[r2SCAN] CdMn3O7 (R-3, #148): maximum site-projected spin moment = 2.940 μ_B
[HSE06@PBE] Cs2SrSnCl6 (P4/mmm, #123): calculated energy gap = 2.13 eV
[PBE] Hf5Al2C3 (R-3m), at 12 GPa: N(E) within ~0.2 eV of EF = 0.275 states/eV per atom
[PBE] silica (P6322, #182), -0.75% isotropic strain within the (11-20) plane: conduction-band effective mass = 0.56 m₀; vs experiment: SiO2 (amorphous): electron mass = 0.5 m_e (film, tunnelling effective mass, thermally grown thin oxide, Fowler-Nordheim tunnelling)